DFT results

With harmonic transition-state theory on optB88-vdW//rev-vdW-DF2, we obtain for the surface reaction Ir(C₂H₄)(ads) → Ir(ads) + C₂H₄(ads) on Ir(111) (N precoverage 5.8 nm⁻²) (lateral cell area: 1.03 nm²) (remark: the same calculation in rev-vdW-DF2 missed its lab check on clean surfaces' barriers; the surface itself rearranges; only an estimate, as no saddle converged) a log10 of the forward rate constant in s⁻¹ (200 °C) of -9.1, a log10 of the forward rate constant in s⁻¹ (300 °C) of -5.5, a log10 of the forward rate constant in s⁻¹ (400 °C) of -2.9 and a log10 of the backward rate constant in s⁻¹ (300 °C, per site at unit coverages) of 0.9.
Calculations on the Rh(hfac)(CO)₂* → Rh(CF₃C(O)CC(CF₃)O)(CO)₂* + H* step on a rhodium(211) surface precovered with 5.6 aluminum atoms per nm² (1.78 nm² cell, hfac: hexafluoroacetylacetonate) with harmonic transition-state theory on rev-vdW-DF2 (remark: this method missed its lab check on clean surfaces' barriers; it may split as it lands; the barrier may be too low, as DFT didn't follow the whole path; may be too fast, as any rise to the separated fragments isn't counted) yield a log10 of the forward rate constant in s⁻¹ (200 °C) of -7.4, a log10 of the forward rate constant in s⁻¹ (300 °C) of -3.6 and a log10 of the forward rate constant in s⁻¹ (400 °C) of -1.0.
Calculations on the reaction Ru(dmpd)2* + O* → Ru(CH3C(CH2)CHC(CH2)CH2)(dmpd)* + OH* on Ru(10-15) precovered with 5.9 O per nm² (1.69 nm² cell, dmpd: 2,4-dimethylpentadienyl) with harmonic transition-state theory on r²SCAN+rVV10//rev-vdW-DF2 (remark: the same calculation in rev-vdW-DF2 missed its lab check on clean surfaces' barriers; the layer rearranges into a higher form than its reference, and a lower one may exist; the search may have missed a lower arrangement of the layer; may be too fast, as any rise to the separated fragments isn't counted) yield a log10 of the forward rate constant in s⁻¹ (200 °C, per site at unit coverages) of -1.0, a log10 of the forward rate constant in s⁻¹ (300 °C, per site at unit coverages) of 1.5 and a log10 of the forward rate constant in s⁻¹ (400 °C, per site at unit coverages) of 3.2.
With harmonic transition-state theory on optB88-vdW//rev-vdW-DF2, we obtain for the reaction Cu(iPr-amd)* → Cu* + iPr-amd* on Al/Cu-terminated η2-CuAl(001) (axes b < c < a) (iPr-amd: N,N'-diisopropylacetamidinate) (remark: the same calculation in rev-vdW-DF2 missed its lab check on barriers) a log10 of the forward rate constant in s⁻¹ (200 °C) of 4.7, a log10 of the forward rate constant in s⁻¹ (300 °C) of 6.0, a log10 of the forward rate constant in s⁻¹ (400 °C) of 7.0, a log10 of the backward rate constant in s⁻¹ (300 °C, per site at unit coverages) of 3.4 and a log10 of the reaction probability per collision from the gas (300 °C) of 0.0.
Calculations on MoOCl₃(ads) → MoCl₃(ads) + O(ads) on Mo(110) at an Al precoverage of 14.3 nm⁻² (lateral cell area: 1.12 nm²) with harmonic transition-state theory on rev-vdW-DF2 (remark: this method missed its lab check on clean surfaces' barriers; it may split as it lands; may be too fast, as any rise to the separated fragments isn't counted; further bonds break past the saddle) yield a log10 of the forward rate constant in s⁻¹ (200 °C) of 9.7, a log10 of the forward rate constant in s⁻¹ (300 °C) of 10.3 and a log10 of the forward rate constant in s⁻¹ (400 °C) of 10.6.
With harmonic transition-state theory on optB88-vdW//rev-vdW-DF2, we obtain for the reaction HBr* → Br* + H* on Sc/Si-terminated ScSi(010) (axes c < a < b) (remark: the same calculation in rev-vdW-DF2 missed its lab check on barriers; the saddle is mainly another motion than the bond's breaking) a log10 of the forward rate constant in s⁻¹ (200 °C) of 12.3, a log10 of the forward rate constant in s⁻¹ (300 °C) of 12.3, a log10 of the forward rate constant in s⁻¹ (400 °C) of 12.3, a log10 of the backward rate constant in s⁻¹ (300 °C, per site at unit coverages) of -10.9 and a log10 of the reaction probability per collision from the gas (300 °C) of 0.0.
With harmonic transition-state theory on optB88-vdW//rev-vdW-DF2, we obtain for decomposition of SiH₃CH₃* to CH₃* + SiH₃* on t-WSi₂(112) with Si termination and a precoverage of 16.9 F/nm² (lateral cell area: 1.24 nm²) (remark: the same calculation in rev-vdW-DF2 missed its lab check on clean surfaces' barriers; the surface itself rearranges; the layer rearranges into a lower form than its reference; the layer has a lower arrangement that the search missed; the barrier may be too high, as the path starts above the reactants' lowest state; counts from the reactant's rearranged layer; the top may be too high, as its layer is in a higher form than the reactant's; may include a further rebuilding of the surface; only an estimate, as no saddle converged) a log10 of the forward rate constant in s⁻¹ (200 °C) of -50.3, a log10 of the forward rate constant in s⁻¹ (300 °C) of -39.6 and a log10 of the forward rate constant in s⁻¹ (400 °C) of -32.1.
With harmonic transition-state theory on r²SCAN+rVV10//rev-vdW-DF2, we obtain for the reaction Rh(CH2CHCH2)(CO)2* → Rh(CH2CHCH)(CO)2* + H* on Al/Rh-terminated RhAl(110) precovered with 2.0 CH3CH(CH2)CH3 per nm² (1.01 nm² cell) (remark: the same calculation in rev-vdW-DF2 missed its lab check on clean surfaces' barriers; the layer rearranges into a higher form than its reference, and a lower one may exist; the barrier may be too high, as the path starts above the reactants' lowest state; may be too fast, as any rise to the separated fragments isn't counted) a log10 of the forward rate constant in s⁻¹ (200 °C) of 4.8, a log10 of the forward rate constant in s⁻¹ (300 °C) of 6.4 and a log10 of the forward rate constant in s⁻¹ (400 °C) of 7.5.
With harmonic transition-state theory on r²SCAN+rVV10//rev-vdW-DF2, we obtain for the reaction SiH3CH3* → CH3* + SiH3* on Ru/Si-terminated CsCl-type RuSi(110) precovered with 8.2 CH3 per nm² (lateral cell area: 0.97 nm²) (remark: the same calculation in rev-vdW-DF2 missed its lab check on clean surfaces' barriers; the surface itself rearranges; the layer rearranges into a higher form than its reference, and a lower one may exist; the saddle has no imaginary mode on a rigid slab; the saddle is mainly another motion than the bond's breaking) a log10 of the forward rate constant in s⁻¹ (200 °C) of -11.4, a log10 of the forward rate constant in s⁻¹ (300 °C) of -7.3, a log10 of the forward rate constant in s⁻¹ (400 °C) of -4.4 and a log10 of the backward rate constant in s⁻¹ (300 °C, per site at unit coverages) of 2.7.
Calculations on AlHF₂* dissociation to AlHF* + F* at the (111) surface of platinum with harmonic transition-state theory on optB88-vdW//rev-vdW-DF2 (remark: the same calculation in rev-vdW-DF2 missed its lab check on barriers; no saddle was found on the path) yield a log10 of the forward rate constant in s⁻¹ (200 °C) of -0.3, a log10 of the forward rate constant in s⁻¹ (300 °C) of 2.2, a log10 of the forward rate constant in s⁻¹ (400 °C) of 3.9, a log10 of the backward rate constant in s⁻¹ (300 °C, per site at unit coverages) of 13.1 and a log10 of the reaction probability per collision from the gas (300 °C) of -5.5.
Calculations on the reaction Hf(N(CH3)2)(NH2)(Cp)* + H* → Hf(NH2)(Cp)* + HN(CH3)2* on Hf/N-terminated HfN(100) with harmonic transition-state theory on optB88-vdW//rev-vdW-DF2 (remark: the same calculation in rev-vdW-DF2 missed its lab check on barriers; the saddle is only one stage's, and another may be higher; DFT didn't follow the whole path) yield a log10 of the forward rate constant in s⁻¹ (200 °C, per site at unit coverages) of -9.9, a log10 of the forward rate constant in s⁻¹ (300 °C, per site at unit coverages) of -5.8, a log10 of the forward rate constant in s⁻¹ (400 °C, per site at unit coverages) of -3.0 and a log10 of the backward rate constant in s⁻¹ (300 °C, per site at unit coverages) of 4.0.
With harmonic transition-state theory on optB88-vdW//rev-vdW-DF2, we obtain for the decomposition of adsorbed MoN(PF₃) to adsorbed MoN and PF₃ over the Mo/N-terminated (001) surface of β-Mo₂N (remark: the same calculation in rev-vdW-DF2 missed its lab check on barriers; a ligand is bound by another atom than usual; no saddle was found on the path) a log10 of the forward rate constant in s⁻¹ (200 °C) of 9.7, a log10 of the forward rate constant in s⁻¹ (300 °C) of 10.5 and a log10 of the forward rate constant in s⁻¹ (400 °C) of 11.1.
Calculations on the CH₃C(CH₂)N* → CH₃C(CH)N* + H* step on the (101) face of Al/Cu-terminated θ-CuAl₂ with harmonic transition-state theory on rev-vdW-DF2 (remark: this method missed its lab check on barriers; the surface itself rearranges) yield a log10 of the forward rate constant in s⁻¹ (200 °C) of 3.3, a log10 of the forward rate constant in s⁻¹ (300 °C) of 5.0, a log10 of the forward rate constant in s⁻¹ (400 °C) of 6.1 and a log10 of the backward rate constant in s⁻¹ (300 °C, per site at unit coverages) of 3.1.
Calculations on the reaction CH3CCCHCCHCH* → CHCHCCHC* + CH3C* on Co/Si-terminated CoSi2(110) with harmonic transition-state theory on RPBE//rev-vdW-DF2 yield a log10 of the forward rate constant in s⁻¹ (200 °C) of -1.2, a log10 of the forward rate constant in s⁻¹ (300 °C) of 1.1, a log10 of the forward rate constant in s⁻¹ (400 °C) of 2.7 and a log10 of the backward rate constant in s⁻¹ (300 °C, per site at unit coverages) of 2.2.
Calculations on the reaction NiCp(NO)* → Ni(cyclo[CCHCHCHCH])(NO)* + H* on Al/Ni-terminated NiAl(110) precovered with 22.4 Ni per nm² (lateral cell area: 0.94 nm²) with harmonic transition-state theory on optB88-vdW//rev-vdW-DF2 (remark: the same calculation in rev-vdW-DF2 missed its lab check on clean surfaces' barriers; the surface itself rearranges; the layer rearranges into a higher form than its reference, and a lower one may exist; an adsorbed state may be short-lived; may be too fast, as any rise to the separated fragments isn't counted) yield a log10 of the forward rate constant in s⁻¹ (200 °C) of 4.7, a log10 of the forward rate constant in s⁻¹ (300 °C) of 6.2 and a log10 of the forward rate constant in s⁻¹ (400 °C) of 7.2.
With harmonic transition-state theory on rev-vdW-DF2, we obtain for the decomposition of SiCl₃F* into SiCl₂F* and Cl* over Ni/Si-terminated NiSi(010) (lattice constants ordered b < a < c) (remark: this method missed its lab check on barriers) a log10 of the forward rate constant in s⁻¹ (200 °C) of 5.8, a log10 of the forward rate constant in s⁻¹ (300 °C) of 6.9, a log10 of the forward rate constant in s⁻¹ (400 °C) of 7.7, a log10 of the backward rate constant in s⁻¹ (300 °C, per site at unit coverages) of -3.0 and a log10 of the reaction probability per collision from the gas (300 °C) of -6.3.